crystal  space group  case  theory  result  experimental value
Ag4NiO2F  R-3m  -  r2SCAN  energy of formation -0.69 eV/atom  -
La2NiO4  I4/mmm  -  HSE06  calculated band gap 2.57 eV  band gap = 4.0 eV (K2NiF4 type)
La2NiVO6  P21/c  -  r2SCAN  density 6.77 g/cm³; energy above competing phases 23 meV/atom; cohesive energy 6.41 eV/atom  -
ZnNi4O5  C2/m  -  spin-polarised G0W0@r²SCAN  margin from the conduction edge up to the lowest empty d level by G0W0 from r2SCAN 0.44 eV  -
NaMnO2  R-3  -  r²SCAN+U  density 4.20 g/cm³; energy above competing phases 177 meV/atom  NaMnO2 (β, Pmmn): density = 4.2 g/cm³
Rb2Te3  Cmc21  -  r2SCAN  net moment 0.00 μB/atom  -
LuTaOs2Si  P4/mbm  -  PBE  net moment 0.00 μB/atom  -
Y3Rh  Pnma  -  PBE  energy of formation -0.51 eV/atom  -
IrSiP  Pmn21  -  r2SCAN  calculated least direct gap 0.69 eV  -
CaAl2Sn2  P-3m1  -  r2SCAN  density 4.19 g/cm³; energy above competing phases 49 meV/atom; cohesive energy 3.44 eV/atom; states at Fermi level 0.14 per eV per atom  -
Ag2FeSnSe4  I-42m  -  r2SCAN  net moment 0.00 μB/atom  -
Na2CoS2  P-4m2  -  r2SCAN  density 2.97 g/cm³; energy above competing phases 85 meV/atom; cohesive energy 3.46 eV/atom  -
Lu3Au2Al4  P-62m  -  r2SCAN  volume 20.0 Å³/atom  -
TeSO5  P21  -  r²SCAN+rVV10  volume 13.7 Å³/atom  -
MnPtO4  I41md  -  r2SCAN  density 8.66 g/cm³; energy above competing phases 20 meV/atom; cohesive energy 4.68 eV/atom  -
Zr3B2  P63/mmc  -  r2SCAN  energy of formation -0.60 eV/atom  -
Bi2O3  Pnma  -  PBE  energy of formation -1.10 eV/atom  Bi2O3 (P21/c): formation enthalpy = -573.9 kJ/mol
shandite-type Pd3Pb2S2  -  -  PBEsol  net moment 0.00 μB/atom  -
PbSn3O4  P4/nmm  -  r2SCAN  net moment 0.00 μB/atom  -
LuIrIn5  P4/mmm  -  r2SCAN  energy of formation -0.41 eV/atom  -
alpha-Na2MoO4  -  gap: HSE06  the Bethe-Salpeter equation (on r²SCAN's bands)  binding energy of the lowest singlet exciton by the Bethe-Salpeter equation 2.932 eV; height of the first bright exciton above the lowest singlet 276 meV; total oscillator strength of the first bright exciton 0.85 per nm³; best-polarised oscillator strength of the first bright exciton 0.9 per nm³; height of the lowest singlet exciton above the lowest triplet 493.1 meV  -
CuPd2Te2  Cmcm  no spin  r2SCAN  energy of formation -0.21 eV/atom  -
La4Mn  P-3m1  -  r2SCAN  net moment 0.62 μB/atom  -
NiMnO(PO4)  C2/c  -  r2SCAN  calculated least direct gap 0.55 eV  -
Li2CuInAs2  I-42d  -  r²SCAN+rVV10  density 5.23 g/cm³; energy above competing phases 32 meV/atom; cohesive energy 3.16 eV/atom  -
LiV3S4  P-3m1  double counting: fixed, kelvin: 600  PBEsol+DMFT at 600 K with a fixed double counting  magnetic ions' share of the states at the poorer edge of the gap by DMFT, taken as 0 if there is no gap or a wide band sets it 0.0 %  -
MgV2O6  I4122  -  r2SCAN  density 1.14 g/cm³; energy above competing phases 126 meV/atom; cohesive energy 5.66 eV/atom  -
ThPdPt2  Cmcm  -  r2SCAN  volume 18.7 Å³/atom  -
CsRb2OCl  I4/mcm  -  PBEsol  net moment 0.00 μB/atom  -
Si16Sb8As30Te9  P-3  -  r²SCAN+rVV10  bulk modulus 32 GPa  -
CaNiN  P42/mmc  -  PBEsol  density 4.36 g/cm³; states at Fermi level 0.44 per eV per atom  -
CaTiAsH  P4/nmm  -  r2SCAN  density 3.96 g/cm³; energy above competing phases 70 meV/atom; cohesive energy 3.92 eV/atom; states at Fermi level 0.46 per eV per atom  -